First-principles data

| Crystal | Symmetry | System | lab value | Functional | Remark | Result |
|---|---|---|---|---|---|---|
| Li-Au compound LiAu3 | - | (111) slab, around 9 angstroms thick, outermost gold swapped out for aluminum | - | vdW-DF-C09 | - | N(E) within ~0.2 eV of EF 0.366 states/eV per atom |
| cubic Zr4Co7Ge6 (zirconium cobalt germanide) | Im-3m | Ta at the Zr position (Ta_Zr), 1/8 substitution | - | DFT (PBE) | - | a-axis lattice constant 7.861 angstrom; avg. dopant–NN distance (12 neighbors) 2.768 angstrom; change in cell volume per atom -0.768 % |
| (101) α-WSi2 surface | - | thickness t = 5.9 Å | WSi2 (I4/mmm): work function 4.62 eV | DFT (PBEsol) | - | work function 5.05 eV |
| orthorhombic Ti2TaVO8 (titanium tantalum vanadium oxide) | Pmm2 | - | - | DFT (PBEsol) | - | magnetic moment per atom 0.13 μB/atom |
| (010) orthorhombic MgGeAs2 surface | Pna21 | thickness t = 12.6 Å | - | DFT (PBEsol) | - | surface energy σ 0.54 J/m² |
| hexagonal NbMo2TaS8 (niobium molybdenum tantalum sulfide) | P-6m2 | neutral S-on-Mo antisite defect (S_Mo), 36-atom simulation cell | - | PBE+D3(BJ) | - | N(E) within ~0.4 eV of EF 0.414 states/eV per atom |
| monoclinic Na5Cl4Br | C2/m | - | - | r2SCAN meta-GGA | - | calculated maximum gap around the Fermi energy 5.112 eV; calculated highest occupied to lowest unoccupied eigenvalue gap 5.112 eV |
| orthorhombic Ga2S3 (gallium sulfide) | Imm2 | (100) surface, thickness t = 12.6 Å | - | DFT-LDA | - | surface energy σ 0.60 J/m² |
| 1T-CrTe2 | - | 2D slab, thickness of 2 layers | - | DFT-LDA | - | work function 5.30 eV |
| NiMg | Pm-3m | (110) surface, 6.4 Å film | - | DFT-LDA | - | work function 4.17 eV |
| CdI2-type MgI2 | P-3m1 | 2D slab, thickness of 3 layers | - | r2SCAN+D3(BJ) | - | cleavage energy 0.19 J/m² |
| (110) cubic Fe surface | Fm-3m | thickness t = 9.6 Å | Fe (δ, Im-3m): mean surface energy 2.08 J/m² (polycrystal) | CHGNet 0.3.0 (machine-learned potential) | - | surface energy σ 1.78 J/m² |
| (10-10) trigonal Al6SbAs5 surface | P31m | thickness t = 12.2 Å | - | HSE06@PBE | - | calculated minimum vertical band gap 2.086 eV |
| trigonal W2SSe3 | P3m1 | Nb at the W position (Nb_W) (next to 3 S and 3 Se), 1/8 substitution | - | PET-OMAD-S+D3(BJ) (machine-learned potential) | - | substitutional energy -1.12 eV |
| rhombohedral Cd6SSe5 | R3 | In at the Cd position (In_Cd) (site 1 of 4), 1/12 substitution | - | DFT (PBEsol) | - | substitutional energy 0.86 eV |
| orthorhombic Pt-Al compound Pt5Al3 | Pbam | Ge at the Al position (Ge_Al) (next to 4 Al and 8 Pt), 1/12 substitution | - | DFT (PBEsol) | - | N(E) within ~0.4 eV of EF 0.311 states/eV per atom |
| HfZrTi2O8 | P2 | neutral H interstitial, 36-atom cell, from the pure elements | - | r2SCAN meta-GGA | doubtful: it includes the strain energy of another functional's geometry | E_f 0.90 eV |
| Bi2Sb2SeTe5 | C2/m | sheet, 2 layers | - | PBE+D3(BJ) | - | ⟨dNN⟩ 3.023 angstrom; out-of-plane distance between the outermost atoms 17.57 angstrom; average interlayer spacing 10.05 angstrom |
| orthorhombic FeTeSe | Pmn21 | - | - | DFT (PBEsol) | - | cell volume per atom 18.1 Å³ per atom |
| tetragonal Na2HgO2 (sodium mercury oxide) | I4/mmm | Li at the Na position (Li_Na), 1/10 substitution | - | PBE+D4 | - | calculated maximum gap around the Fermi energy 1.670 eV; calculated highest occupied to lowest unoccupied eigenvalue gap 1.670 eV |
| TiNiSi2 | P4/mmm | - | - | PET-OMat-S (machine-learned potential) | - | elastic stiffness coefficient c44 60.49 GPa |
| orthorhombic TiIrO4 (titanium iridium oxide) | Cmmm | neutral Ti vacancy (V_Ti), 24-atom cell, chemical potentials of the pure elements | - | r2SCAN meta-GGA | doubtful: it includes the strain energy of another functional's geometry | E_f 10.86 eV |
| (110) B3 ZnO surface | - | thickness t = 11.3 Å | ZnO (P63mc): ionisation energy 8 eV (approximate) | HSE06@PBE | - | E_vac − E_VBM 7.41 eV |
| monoclinic Ge3Si5 | Pm | Al at the Si position (Al_Si) (site 5 of 5), 1/20 substitution | - | optB88-vdW | doubtful: it includes the strain energy of another functional's geometry | substitutional energy 0.36 eV |